{"formula": "low-density a-InGaZnO4 (ρ = 5.24 g/cm³)", "case": "11 non-hydroxyl O atoms (those within 4 Å of the defect) at interstitial H (charge +1; as a hydroxyl; nearest metals Zn at 2.4 Å, In at 2.6 Å, In at 2.9 Å, In at 3.1 Å and Ga at 3.2 Å)", "xc": "r²SCAN", "remark": "not checked against measurements; a learned potential made the glass; without the cell's charged background, about 0.2 eV higher per unit of positive charge", "site-averaged initial-state O 1s CLBE shift relative to the same sites without the defect [eV]": 0.15}